When a Ga atom (bonded to 4 O; 3.01 Å from the defect) at an O vacancy holding one H (charge +1; as H on metal; the missing O was bonded to 2 In and 1 Ga; nearest metals Ga at 1.9 Å, In at 2.1 Å, In at 2.5 Å, Ga at 3.5 Å and In at 3.5 Å) in a-InGaZnO4 model prepared by cooling at 270 K/ps is calculated with DFT-r2SCAN (remark: such values missed their lab check; a learned potential made the glass), the gallium-71 quadrupolar coupling C_Q is 19.7 MHz and the η (EFG) is 0.64.